{"formula": "Cd-substituted wurtzite ZnS (8.33% cation-site substitution)", "case": "0 GPa, one Zn44Cd4S48 quasirandom supercell, lowest of the unconstrained ferroelectric switching paths found, 48 formula units", "xc": "DFT (PBEsol)", "remark": "not checked against measurements", "transition-state energy for polarization switching, relative to the initial polar state [meV per formula unit]": 76.9}
{"formula": "Pca2₁ ZrO2 with 6.25% In on cation sites, compensated by vacancies on 1.56% of O sites", "case": "film orientation (001), biaxial strain 0%, one Zr30In2O63 SQS, switching path: uniform, via tetragonal", "xc": "r²SCAN+rVV10", "remark": "not checked against measurements", "transition-state energy for polarization switching, relative to the initial polar state [meV per formula unit]": 31.8, "total energy change on polarization reversal with the dopant configuration frozen [meV per formula unit]": 0.7, "spontaneous polarization P_s (half the switched charge along c) [μC/cm2]": 49.5}
{"formula": "Pca2₁ ZrO2 with 6.25% Lu on cation sites, compensated by vacancies on 1.56% of O sites", "case": "biaxially strained (+2%) (111) film, single Zr30Lu2O63 SQS, coherent polarization reversal, O-crossing path through Pbcm (cation planes traversed)", "xc": "HSE06 on r²SCAN+rVV10 geometries", "remark": "not checked against measurements", "transition-state energy for polarization switching, relative to the initial polar state [meV per formula unit]": 182.5}
{"formula": "Pca2₁ Hf0.75Zr0.25O2 with 6.25% Ga on cation sites, compensated by vacancies on 1.56% of O sites", "case": "zero external stress, single Hf23Zr7Ga2O63 SQS cell, concerted ferroelectric switching via tetragonal geometry", "xc": "HSE06 on r²SCAN+rVV10 geometries", "remark": "not checked against measurements; the tetragonal structure is distorted", "transition-state energy for polarization switching, relative to the initial polar state [meV per formula unit]": 46.6}
{"formula": "wurtzite Al0.67Sc0.33N co-doped with Mg (4.17% of cation sites) and Ti (4.17% of cation sites)", "case": "fully relaxed, one Al28Sc16Ti2Mg2N48 SQS, uniform switching through the layered hexagonal (P6_3/mmc) structure", "xc": "r²SCAN+rVV10", "remark": "not checked against measurements", "transition-state energy for polarization switching, relative to the initial polar state [meV per formula unit]": 53.2, "total energy change on polarization reversal with the dopant configuration frozen [meV per formula unit]": 7.1, "spontaneous polarization P_s (half the switched charge along c) [μC/cm2]": 106.8}
{"formula": "Pca2₁ HfO2 with 6.25% Nd on cation sites, compensated by vacancies on 1.56% of O sites", "case": "(111) thin film, -2% epitaxial strain, one Hf30Nd2O63 SQS supercell, lowest unconstrained path found for ferroelectric switching of 32 f.u.", "xc": "HSE06 on r²SCAN+rVV10 geometries", "remark": "not checked against measurements", "transition-state energy for polarization switching, relative to the initial polar state [meV per formula unit]": 31.9}
{"formula": "Y/W co-substituted Pca2₁ HfO2 (Y on 12.5% of cation sites, W on 6.25% of cation sites)", "case": "zero external stress, single Hf26Y4W2O64 SQS cell, concerted ferroelectric switching via tetragonal geometry", "xc": "DFT (PBEsol)", "remark": "not checked against measurements; probably an upper bound", "transition-state energy for polarization switching, relative to the initial polar state [meV per formula unit]": 36.3}
{"formula": "Sr/Ta co-substituted Pca2₁ Hf0.5Zr0.5O2 (Sr on 6.25% of cation sites, Ta on 12.5% of cation sites)", "case": "zero external stress, single Hf13Zr13Ta4Sr2O64 SQS cell, concerted ferroelectric switching via tetragonal geometry", "xc": "r2SCAN meta-GGA", "remark": "not checked against measurements", "transition-state energy for polarization switching, relative to the initial polar state [meV per formula unit]": 46.5, "total energy change on polarization reversal with the dopant configuration frozen [meV per formula unit]": -16.1, "spontaneous polarization P_s (half the switched charge along c) [μC/cm2]": 47.6}
{"formula": "FE o-phase HfO2 (Pca2_1) containing clusters of adjacent substitutional Y atoms (12.5% of cations) and compensating O vacancies (3.12% of O sites)", "case": "tetragonal-phase-mediated homogeneous ferroelectric switching, Hf28Y4O62 supercell, zero external stress", "xc": "HSE06 on r²SCAN+rVV10 geometries", "remark": "not checked against measurements", "transition-state energy for polarization switching, relative to the initial polar state [meV per formula unit]": 30.1}
{"formula": "wurtzite AlN co-doped with Zn (8.33% of cation sites) and Hf (8.33% of cation sites)", "case": "(0001) film, +2% biaxial strain, Al40Zn4Hf4N48 SQS cell, homogeneous polarization switching via the h-BN-like structure", "xc": "DFT-LDA", "remark": "not checked against measurements", "transition-state energy for polarization switching, relative to the initial polar state [meV per formula unit]": 199.5, "total energy change on polarization reversal with the dopant configuration frozen [meV per formula unit]": -1.2, "spontaneous polarization P_s (half the switched charge along c) [μC/cm2]": 115.2}
{"formula": "Ti-doped polar orthorhombic ZrO2 (Pca2₁) with Ti on 12.5% of cation sites", "case": "film orientation (111), biaxial strain +2%, one Zr28Ti4O64 SQS, switching path: uniform, polar ↔ spacer layer swap", "xc": "HSE06 on r²SCAN+rVV10 geometries", "remark": "not checked against measurements; the polar phase is strongly distorted; the band's highest image may be no saddle", "transition-state energy for polarization switching, relative to the initial polar state [meV per formula unit]": 13.6}
{"formula": "wurtzite Al0.75Sc0.25N co-doped with Ca (4.17% of cation sites) and Si (4.17% of cation sites)", "case": "fully relaxed, one Al32Sc12Si2Ca2N48 SQS, uniform switching through the layered hexagonal (P6_3/mmc) structure", "xc": "DFT-LDA", "remark": "not checked against measurements", "transition-state energy for polarization switching, relative to the initial polar state [meV per formula unit]": 96.6, "total energy change on polarization reversal with the dopant configuration frozen [meV per formula unit]": 15.6, "spontaneous polarization P_s (half the switched charge along c) [μC/cm2]": 114.7}
{"formula": "polar orthorhombic (Pca21) ZrO2 with Ge on 3.12% of the cation sites and Sn on 3.12% of the cation sites", "case": "stress-free, one quasi-random Zr30GeSnO64 cell, uniform polarization reversal with the polar and spacer layers swapping roles", "xc": "DFT-LDA", "remark": "not checked against measurements", "transition-state energy for polarization switching, relative to the initial polar state [meV per formula unit]": 25.0, "total energy change on polarization reversal with the dopant configuration frozen [meV per formula unit]": 0.8, "spontaneous polarization P_s (half the switched charge along c) [μC/cm2]": 51.3}
{"formula": "wurtzite AlN with Li on 8.33% of the cation sites and V on 8.33% of the cation sites", "case": "stress-free, one quasi-random Al40Li4V4N48 cell, lowest unconstrained path found for polarization reversal in 48 formula units", "xc": "HSE06 on r²SCAN+rVV10 geometries", "remark": "not checked against measurements; a structure wasn't relaxed in its final electronic state; a structure has almost no gap, so the k-mesh may be too coarse; an electronic state is unsure", "transition-state energy for polarization switching, relative to the initial polar state [meV per formula unit]": 67.7}
{"formula": "wurtzite GaN with Li on 4.17% of the cation sites and Ta on 4.17% of the cation sites", "case": "stress-free, one quasi-random Ga44Li2Ta2N48 cell, uniform polarization reversal through the layered hexagonal structure", "xc": "r²SCAN+rVV10", "remark": "not checked against measurements", "transition-state energy for polarization switching, relative to the initial polar state [meV per formula unit]": 384.8, "total energy change on polarization reversal with the dopant configuration frozen [meV per formula unit]": 2.8, "spontaneous polarization P_s (half the switched charge along c) [μC/cm2]": 132.2}
{"formula": "wurtzite ZnS with Mg on 16.7% of the cation sites", "case": "stress-free, one quasi-random Zn40Mg8S48 cell, lowest unconstrained path found for polarization reversal in 48 formula units", "xc": "r2SCAN meta-GGA", "remark": "not checked against measurements", "transition-state energy for polarization switching, relative to the initial polar state [meV per formula unit]": 72.8}
{"formula": "Pca2₁ HfO2 with 6.25% Ca on cation sites, compensated by vacancies on 3.12% of O sites", "case": "biaxially strained (0%) (111) film, single Hf30Ca2O62 SQS, coherent polarization reversal, O-crossing path through Pbcm (cation planes traversed)", "xc": "DFT-LDA", "remark": "not checked against measurements", "transition-state energy for polarization switching, relative to the initial polar state [meV per formula unit]": 157.2, "total energy change on polarization reversal with the dopant configuration frozen [meV per formula unit]": 0.0, "spontaneous polarization P_s (half the switched charge along c) [μC/cm2]": 64.4}
{"formula": "La/W co-substituted Pca2₁ Hf0.5Zr0.5O2 (La on 12.5% of cation sites, W on 6.25% of cation sites)", "case": "zero external stress, single Hf13Zr13La4W2O64 SQS cell, concerted ferroelectric switching via tetragonal geometry", "xc": "DFT (PBEsol)", "remark": "not checked against measurements", "transition-state energy for polarization switching, relative to the initial polar state [meV per formula unit]": 11.8, "total energy change on polarization reversal with the dopant configuration frozen [meV per formula unit]": -4.0, "spontaneous polarization P_s (half the switched charge along c) [μC/cm2]": 40.5}
{"formula": "wurtzite ZnO with Mn on 4.17% of the cation sites", "case": "stress-free, one quasi-random Zn46Mn2O48 cell, lowest unconstrained path found for polarization reversal in 48 formula units", "xc": "DFT-LDA", "remark": "not checked against measurements", "transition-state energy for polarization switching, relative to the initial polar state [meV per formula unit]": 64.7}
{"formula": "polar orthorhombic HfO2 (Pca2₁) with C on 1.56% of anion sites, charge-compensated by vacancies on 1.56% of O sites", "case": "stress-free Hf32CO62 supercell, lowest-barrier unconstrained polarization reversal pathway found in 32 f.u.", "xc": "r²SCAN+rVV10", "remark": "not checked against measurements", "transition-state energy for polarization switching, relative to the initial polar state [meV per formula unit]": 47.5}
{"formula": "hexagonal wurtzite Zn0.67Mg0.33O having Li on 8.33% of its cation sites and compensating vacancies on 4.17% of its O sites", "case": "fully relaxed, one Zn28Mg16Li4O46 SQS, uniform switching through the layered hexagonal (P6_3/mmc) structure", "xc": "DFT (PBEsol)", "remark": "not checked against measurements", "transition-state energy for polarization switching, relative to the initial polar state [meV per formula unit]": 44.8, "total energy change on polarization reversal with the dopant configuration frozen [meV per formula unit]": 11.0, "spontaneous polarization P_s (half the switched charge along c) [μC/cm2]": 74.1}
{"formula": "Mg/Nb co-substituted Pca2₁ Hf0.5Zr0.5O2 (Mg on 6.25% of cation sites, Nb on 12.5% of cation sites)", "case": "σ = 0, one Hf13Zr13Nb4Mg2O64 SQS supercell, coherent polarization reversal with polar/spacer layer exchange", "xc": "DFT-LDA", "remark": "not checked against measurements", "transition-state energy for polarization switching, relative to the initial polar state [meV per formula unit]": 53.8, "total energy change on polarization reversal with the dopant configuration frozen [meV per formula unit]": 1.5, "spontaneous polarization P_s (half the switched charge along c) [μC/cm2]": 56.5}
{"formula": "polar orthorhombic (Pca21) ZrO2 with Ce on 12.5% of the cation sites", "case": "(001) film at -2% biaxial strain, one quasi-random Zr28Ce4O64 cell, uniform polarization reversal with the polar and spacer layers swapping roles", "xc": "HSE06 on r²SCAN+rVV10 geometries", "remark": "not checked against measurements", "transition-state energy for polarization switching, relative to the initial polar state [meV per formula unit]": 22.7}
{"formula": "polar orthorhombic (Pca21) ZrO2 with La on 3.12% of the cation sites and Cl on 1.56% of the anion sites", "case": "stress-free, one quasi-random Zr31LaO63Cl cell, uniform polarization reversal with the polar and spacer layers swapping roles", "xc": "DFT (PBEsol)", "remark": "not checked against measurements; another path to the same state is lower", "transition-state energy for polarization switching, relative to the initial polar state [meV per formula unit]": 91.7}